Simulation summary

| Crystal | Space group | Method | Volume-normalized absorption cross section of a small nanosphere in water (400–700 nm) [μm²/μm³] | Volume-normalized absorption cross section of a small nanosphere in water (700–1350 nm) [μm²/μm³] |
|---|---|---|---|---|
| radium nickel antimonide (Ra2NiSb2) | C2/m, #12 | r²SCAN+rVV10 | 18 | 5.8 |
| dysprosium rhodium germanide (Dy4Rh7Ge6) | Im-3m, #229 | r²SCAN | 13 | 4.1 |
| Pd6Ag5Ga | Immm | r²SCAN | 22 | 5.4 |
| MgNb2Ir3 intermetallic | P4/mmm, #123 | r²SCAN | 10 | 5.8 |
| lanthanum tritelluride | Cmcm, #63 | r²SCAN+rVV10 | 26 | 1.9 |
| Cu10Zn intermetallic | C2/m, #12 | r²SCAN | 29 | 0.70 |
| scandium zirconium gold nitride (Sc2ZrAuN) | P4/mmm, #123 | r²SCAN | 18 | 6.7 |
| LaRh3BAs | Cmcm | r²SCAN | 13 | 4.9 |
| Mg3Ni4In intermetallic | P4/mmm, #123 | r²SCAN | 23 | 6.3 |
| K2Pd3Tl intermetallic | R-3m, #166 | r²SCAN | 22 | 7.4 |
| RuIr2 intermetallic | P-3m1, #164 | r²SCAN | 6.6 | 1.9 |
| Cu4AuGa intermetallic | Pmmn, #59 | r²SCAN | 24 | 1.5 |
| ZrMnRu2 intermetallic | P4/mmm, #123 | r²SCAN | 9.9 | 5.0 |
| Y2RhAl3 intermetallic | R-3m, #166 | r²SCAN | 20 | 4.8 |
| Y6Mg23Zn intermetallic | Fm-3m, #225 | r²SCAN | 16 | 4.2 |
| magnesium rhodium germanide (Mg4Rh5Ge) | P4/mmm, #123 | r²SCAN | 23 | 6.5 |